Within r²SCAN+rVV10, Ba1 Bi4 In6 in No. 187 is found to have a states at the Fermi level of 0.33 per eV per atom.

Cu1 Mn2 Pd1 Sb2 in No. 160 was studied in DFT (r2SCAN), where its states at the Fermi level equals 0.19 per eV per atom.

Within r²SCAN+rVV10, Ru2 Te2 Y5 in No. 64 is found to have a states at the Fermi level of 0.41 per eV per atom.

Pd8In2As in P4/mmm was studied in DFT (r2SCAN), where its states at the Fermi level equals 0.25 per eV per atom.

MAX-phase Sc2GaC was studied in DFT (r2SCAN), where its states at the Fermi level equals 0.56 per eV per atom.

Within DFT (r2SCAN), Ni1 Pd1 Se4 V1 in No. 74 is found to have a states at the Fermi level of 0.42 per eV per atom.

Y3ZnC in Pnma was studied in DFT (r2SCAN), where its states at the Fermi level equals 0.75 per eV per atom.

Within r²SCAN+U, Sr4MnPdO8 in Cmmm is found to have a states at the Fermi level of 0.12 per eV per atom.

Within DFT (r2SCAN), Au3 Ge5 La2 in No. 72 is found to have a states at the Fermi level of 0.29 per eV per atom.

Within r²SCAN+rVV10, K1 P1 Rh1 in No. 129 is found to have a states at the Fermi level of 0.52 per eV per atom.

Co1 Nb6 Ru5 in No. 12 was studied in DFT (r2SCAN), where its states at the Fermi level equals 0.87 per eV per atom.

Within DFT (r2SCAN), In1 Pd1 Zr2 in No. 123 is found to have a states at the Fermi level of 0.70 per eV per atom.

Within DFT (r2SCAN), La3 N1 Ni1 in No. 62 is found to have a states at the Fermi level of 0.75 per eV per atom.

Ge4 Zr5 in No. 193 was studied in DFT (r2SCAN), where its states at the Fermi level equals 0.42 per eV per atom.

Within r²SCAN+rVV10, AgAuSe4 in P21/m is found to have a states at the Fermi level of 0.010 per eV per atom.

Within DFT (r2SCAN), Co1 Ge1 Ti4 in No. 124 is found to have a states at the Fermi level of 1.23 per eV per atom.